Computed values

| Crystal | Symmetry | System | Method | Remark | Result |
|---|---|---|---|---|---|
| Hf2ZrNbO8 | Amm2 | +4.5% [001]/[010] shear strain | DFT-LDA | - | total energy per atom referenced to zero strain 2.859 meV/atom; tangential stress 1.931 GPa |
| cubic disilver oxide | Pn-3m | -0.8% (001) biaxial strain | DFT-LDA | - | total energy per atom referenced to zero strain -0.023 meV/atom; mean biaxial stress (tension positive) 0.012 GPa |
| KNbO3 (potassium metaniobate) | Amm2 | +1% (100) biaxial strain | PET-OMat-S (machine-learned potential) | - | total energy per atom referenced to zero strain 0.996 meV/atom; mean biaxial stress (tension positive) 1.082 GPa |
| HfSi2O6 | C222 | -2.4% (100) biaxial strain | PET-OMat-S (machine-learned potential) | - | total energy per atom referenced to zero strain 8.699 meV/atom; mean biaxial stress (tension positive) -3.363 GPa |
| In3GaN3As | P3m1 | +2% (11-20) biaxial strain | DFT (PBE) | - | total energy per atom referenced to zero strain 5.526 meV/atom; mean biaxial stress (tension positive) 2.874 GPa |
| ZrSiC2 | P3m1 | under uniaxial strain of +2% in the [1-100] direction | DFT (PBE) | - | total energy per atom referenced to zero strain 3.642 meV/atom; tension-positive uniaxial stress 4.386 GPa |
| TaNbN2 | P-3m1 | +1.2% biaxial strain in the (0001) plane | PET-OMAD-S (machine-learned potential) | - | total energy per atom referenced to zero strain 5.317 meV/atom; mean biaxial stress (tension positive) 6.629 GPa |
| ordered Sn0.25Ge0.75O2 | Cmmm | under uniaxial strain of -1.5% in the [001] direction | PET-MAD-S 1.6 (machine-learned potential) | - | total energy per atom referenced to zero strain 2.947 meV/atom; tension-positive uniaxial stress -6.368 GPa |
| CdI2-type stannic selenide | - | +1.8% [1-100]/[0001] shear strain | r²SCAN+D3(BJ) | - | total energy per atom referenced to zero strain 0.231 meV/atom; tangential stress 0.150 GPa |
| Sc5AlIn2N8 | P2 | -2.25% biaxial strain in the (001) plane | SevenNet-0 (machine-learned potential) | - | total energy per atom referenced to zero strain 15.19 meV/atom; mean biaxial stress (tension positive) -9.803 GPa |
| Hf3N2O3 | Cmcm | under uniaxial strain of +0.75% in the [001] direction | MACE-MPA-0 (machine-learned potential) | - | total energy per atom referenced to zero strain 0.569 meV/atom; tension-positive uniaxial stress 1.697 GPa |
| Si3H | P-3m1 | -1% (0001) biaxial strain | rev-vdW-DF2 | - | total energy per atom referenced to zero strain 2.219 meV/atom; mean biaxial stress (tension positive) -1.939 GPa |
| orthorhombic tridymite (silicon(IV) oxide) | C222_1 | -0.8% (100) biaxial strain | DFT (PBEsol) | - | total energy per atom referenced to zero strain 0.891 meV/atom; mean biaxial stress (tension positive) -0.626 GPa |
| ZnMn2Te4 | Fd-3m | (111) biaxial strain, ε_∥ = +1.5%, ε_⊥ = 0 | CHGNet 0.3.0 (machine-learned potential) | - | total energy per atom referenced to zero strain 2.899 meV/atom; mean biaxial stress (tension positive) 1.121 GPa |
| In5AlN6 | P-4m2 | (001) biaxial strain, ε_∥ = +2.25%, ε_⊥ = 0 | GFN1-xTB (tight binding) | - | total energy per atom referenced to zero strain 9.024 meV/atom; mean biaxial stress (tension positive) 3.714 GPa |
| chalcopyrite copper indium selenide | - | -1.5% (001) biaxial strain | DFT (PBEsol) | - | total energy per atom referenced to zero strain 2.177 meV/atom; mean biaxial stress (tension positive) -0.984 GPa |
| wurtzite cadmium(II) telluride | P6_3mc | -1.5% [0001] uniaxial strain, lateral dimensions fixed | MACE-MPA-0+D3(BJ) (machine-learned potential) | - | total energy per atom referenced to zero strain 1.615 meV/atom; tension-positive uniaxial stress -0.990 GPa |
| ordered Mg0.75Zn0.25O | R-3m | under uniaxial strain of +0.5% in the [0001] direction | SevenNet-0 (machine-learned potential) | - | total energy per atom referenced to zero strain 0.190 meV/atom; tension-positive uniaxial stress 1.224 GPa |
| Zr3Ge3N8 | R3 | +2% (0001) biaxial strain | PET-MAD-S 1.6 (machine-learned potential) | - | total energy per atom referenced to zero strain 6.245 meV/atom; mean biaxial stress (tension positive) 3.180 GPa |
| GeSi3C3Sn | C2 | (001) biaxial strain, ε_∥ = +4.5%, ε_⊥ = 0 | PET-OMAD-S (machine-learned potential) | - | total energy per atom referenced to zero strain 53.68 meV/atom; mean biaxial stress (tension positive) 12.52 GPa |
| TiN (titanium(III) nitride) | - | under uniaxial strain of +1% in the [001] direction | DFT (PBE) | doubtful: it includes the strain energy of another functional's geometry | total energy per atom referenced to zero strain -1.636 meV/atom |
| YAl3O6 | R3 | under uniaxial strain of +1.6% in the [0001] direction | PET-OMAD-S (machine-learned potential) | - | total energy per atom referenced to zero strain 2.195 meV/atom; tension-positive uniaxial stress 4.629 GPa |
| ZrMo2 Laves phase | - | under uniaxial strain of -1.6% in the [110] direction | PET-OMAD-S (machine-learned potential) | - | total energy per atom referenced to zero strain 1.746 meV/atom; tension-positive uniaxial stress -1.936 GPa |
| B7N6P | I-4m2 | +0.75% (001) biaxial strain | PET-OMAD-S (machine-learned potential) | - | total energy per atom referenced to zero strain 1.437 meV/atom; mean biaxial stress (tension positive) 4.664 GPa |